Relaxed structures from a DFT study of the gas-phase protolysis Ti(N(CH3)2)4 + (CH3)3CNH2 → Ti((CH3)3CNH)(N(CH3)2)3 + HN(CH3)2

They can include metastable forms and fragments. Learned potentials proposed many of the starting structures.

A free molecule (10 C, 28 H, 4 N and 1 Ti atoms, singlet), relaxed in ωB97X-D3(BJ):
43
pbc="F F F"
Ti -0.502 0.12 0.36
C 3.408 0.87 -0.892
H 2.907 1.791 -1.228
H 4.167 0.591 -1.641
H 3.93 1.092 0.054
C 2.382 -0.257 -0.69
C 3.104 -1.536 -0.234
H 3.621 -1.366 0.725
H 3.855 -1.861 -0.973
H 2.38 -2.352 -0.091
C 1.65 -0.526 -2.011
H 1.097 0.367 -2.341
H 2.366 -0.798 -2.802
H 0.928 -1.348 -1.897
N 1.403 0.154 0.32
H 1.869 0.388 1.191
C -2.595 1.859 -0.424
H -3.115 1.903 -1.402
H -3.06 1.047 0.161
H -2.798 2.81 0.106
N -1.173 1.621 -0.583
C -0.497 2.667 -1.313
H -0.633 3.656 -0.83
H -0.878 2.755 -2.35
H 0.582 2.462 -1.358
C -0.729 -2.703 0.131
H -0.162 -3.281 -0.626
H -1.551 -3.35 0.497
H -0.05 -2.518 0.981
N -1.228 -1.452 -0.403
C -2.094 -1.616 -1.547
H -2.986 -2.226 -1.299
H -2.437 -0.636 -1.908
H -1.572 -2.122 -2.385
C -0.736 1.491 2.838
H -0.186 2.164 2.158
H -0.106 1.337 3.736
H -1.654 2.023 3.159
N -1.041 0.239 2.174
C -1.806 -0.675 2.99
H -2.024 -1.597 2.432
H -2.775 -0.232 3.3
H -1.263 -0.953 3.915

The products' complex (12 C, 35 H, 5 N and 1 Ti atoms, singlet), relaxed in ωB97X-D3(BJ):
53
pbc="F F F"
Ti -0.443 0.13 0.057
C -1.814 0.811 -2.815
H -2.272 1.583 -2.184
H -1.902 1.096 -3.88
H -2.359 -0.129 -2.656
N -0.42 0.61 -2.405
C 0.227 -0.409 -3.235
H 1.273 -0.545 -2.926
H 0.197 -0.159 -4.312
H -0.294 -1.364 -3.086
C -0.924 -2.693 -0.798
H -1.112 -3.452 -0.01
H -1.364 -3.093 -1.735
H 0.165 -2.617 -0.936
N -1.475 -1.404 -0.447
C -2.904 -1.439 -0.242
H -3.447 -1.763 -1.154
H -3.282 -0.441 0.029
H -3.193 -2.136 0.572
C -0.195 0.876 2.887
H -1.035 1.133 3.564
H 0.652 0.562 3.53
H 0.105 1.79 2.354
N -0.569 -0.164 1.948
C -0.984 -1.361 2.643
H -1.87 -1.173 3.284
H -1.236 -2.157 1.931
H -0.186 -1.747 3.311
C -0.57 3.075 -0.47
H -0.41 3.864 0.292
H -1.17 3.537 -1.285
H 0.424 2.827 -0.875
N -1.202 1.908 0.1
C -2.404 2.241 0.829
H -2.218 3.02 1.597
H -3.205 2.627 0.164
H -2.794 1.354 1.35
C 3.676 -0.909 -0.604
H 4.626 -1.206 -0.132
H 3.254 -1.786 -1.121
H 3.904 -0.139 -1.362
C 2.677 -0.37 0.433
C 3.285 0.847 1.15
H 2.572 1.245 1.887
H 4.221 0.587 1.673
H 3.508 1.648 0.426
C 2.374 -1.472 1.452
H 3.304 -1.823 1.928
H 1.889 -2.329 0.959
H 1.697 -1.103 2.231
N 1.448 0.019 -0.264
H 0.07 1.491 -2.528
H 1.705 0.5 -1.12
